{"compound": "hafnium zirconate", "space_group": "Pc, no. 7", "system": "Ti_Hf–Y_Zr center, polar orthorhombic phase, Hf and Zr in alternate (001) planes, charge -1, atom: Y with 8 O at 2.18 to 3.04 Å, part of the defect", "method": "HSE06 ΔSCF on r²SCAN geometries", "remark": "such values missed their lab check, which had only other elements", "ΔEB(Y 3d) relative to Y_Hf (q = -1) [eV]": 0.15}